| formula | space group | theory | remark | mixing energy relative to Sc₃InN and La₃InN in the Pm3̄m structure [meV per atom] |
|---|---|---|---|---|
| La5ScIn2N2 | I4/mmm | DFT (r2SCAN) | doubtful: the cell and its end members may not have kept one structure | 42.93 |